- half-Heusler RuTeZr, uniaxially strained by +0.8% along [111]: PBEsol+DMFT largest lasting moment of a d shell in the paramagnet 0.040 μB, largest instantaneous moment of a d shell 1.419 μB
- Co2VZn in P4/mmm: PBEsol+DMFT largest lasting moment of a d shell in the paramagnet 0.317 μB, largest instantaneous moment of a d shell 1.844 μB, mass enhancement of the quasiparticles 1.531
- Pd3Ti in I4/mmm: PBEsol+DMFT largest lasting moment of a d shell in the paramagnet 0.121 μB, largest instantaneous moment of a d shell 1.593 μB, mass enhancement of the quasiparticles 1.134
- LaNiSiN in P4/nmm: PBEsol+DMFT largest lasting moment of a d shell in the paramagnet 0.073 μB, largest instantaneous moment of a d shell 0.984 μB, mass enhancement of the quasiparticles 1.141
- HfTiCSb in P63mc: PBEsol+DMFT largest lasting moment of a d shell in the paramagnet 0.093 μB, largest instantaneous moment of a d shell 1.582 μB, mass enhancement of the quasiparticles 1.070
- L10 MnPd: PBEsol+DMFT largest lasting moment of a d shell in the paramagnet 3.968 μB, largest instantaneous moment of a d shell 4.051 μB
- Cu3GaTi2 in R-3m: PBEsol+DMFT largest lasting moment of a d shell in the paramagnet 0.771 μB, largest instantaneous moment of a d shell 1.780 μB, mass enhancement of the quasiparticles 1.633
- D022 niobium trialuminide in I4/mmm, -1.6% isotropic strain within the (110) plane: PBEsol+DMFT largest lasting moment of a d shell in the paramagnet 0.051 μB, largest instantaneous moment of a d shell 1.695 μB, mass enhancement of the quasiparticles 1.081
- GaSiTi in Cmcm, -1.2% isotropic strain within the (001) plane: PBEsol+DMFT largest lasting moment of a d shell in the paramagnet 0.113 μB, largest instantaneous moment of a d shell 1.636 μB, mass enhancement of the quasiparticles 1.126
- CSnV2 MAX phase: PBEsol+DMFT largest lasting moment of a d shell in the paramagnet 0.214 μB, largest instantaneous moment of a d shell 1.819 μB, mass enhancement of the quasiparticles 1.257
- BaC6Fe2Sr in Fm-3m: PBEsol+DMFT largest lasting moment of a d shell in the paramagnet 0.317 μB, largest instantaneous moment of a d shell 1.677 μB, mass enhancement of the quasiparticles 1.117
- Ag4In2ScTi5 in I4/mmm: PBEsol+DMFT largest lasting moment of a d shell in the paramagnet 1.007 μB, largest instantaneous moment of a d shell 1.902 μB, mass enhancement of the quasiparticles 1.583
- C40 CrSi2 in P6222, +3% uniaxial strain along [11-20]: PBEsol+DMFT largest lasting moment of a d shell in the paramagnet 0.000 μB, largest instantaneous moment of a d shell 1.812 μB
- Al3In2RhY3 in P-62m: PBEsol+DMFT largest lasting moment of a d shell in the paramagnet 0.029 μB, largest instantaneous moment of a d shell 1.173 μB, mass enhancement of the quasiparticles 1.009
- HfN3Nb2 in P-6m2: PBEsol+DMFT largest lasting moment of a d shell in the paramagnet 0.053 μB, largest instantaneous moment of a d shell 1.575 μB, mass enhancement of the quasiparticles 1.031
- TiPd2Zn in I4/mmm: PBEsol+DMFT largest lasting moment of a d shell in the paramagnet 0.233 μB, largest instantaneous moment of a d shell 1.658 μB, mass enhancement of the quasiparticles 1.208
- Y2WMo in P4mm: PBEsol+DMFT largest lasting moment of a d shell in the paramagnet 0.108 μB, largest instantaneous moment of a d shell 1.746 μB, mass enhancement of the quasiparticles 1.024
- AgBr4FeNa in P2/m: PBEsol+DMFT largest lasting moment of a d shell in the paramagnet 3.893 μB, largest instantaneous moment of a d shell 3.907 μB
- AgMnO2 in C2/m: PBEsol+DMFT (remark: not the ground state) largest lasting moment of a d shell in the paramagnet 3.897 μB, largest instantaneous moment of a d shell 3.974 μB
- Co4Ni in Immm, +1.2% isotropic strain within the (100) plane: PBEsol+DMFT largest lasting moment of a d shell in the paramagnet 0.961 μB, largest instantaneous moment of a d shell 1.670 μB, mass enhancement of the quasiparticles 2.500
- hexagonal GeMn3, +1.2% isotropic strain within the (11-20) plane: PBEsol+DMFT largest lasting moment of a d shell in the paramagnet 3.207 μB, largest instantaneous moment of a d shell 3.451 μB
- AuNiTe2 in R-3m, on the lattice of AgNiTe2: PBEsol+DMFT largest lasting moment of a d shell in the paramagnet 0.124 μB, largest instantaneous moment of a d shell 1.003 μB, mass enhancement of the quasiparticles 1.196
- Hf2N2Ti in R-3m: PBEsol+DMFT largest lasting moment of a d shell in the paramagnet 0.064 μB, largest instantaneous moment of a d shell 1.406 μB, mass enhancement of the quasiparticles 1.051
- Mo2RuV3 in P4/mmm: PBEsol+DMFT largest lasting moment of a d shell in the paramagnet 0.128 μB, largest instantaneous moment of a d shell 1.829 μB, mass enhancement of the quasiparticles 1.175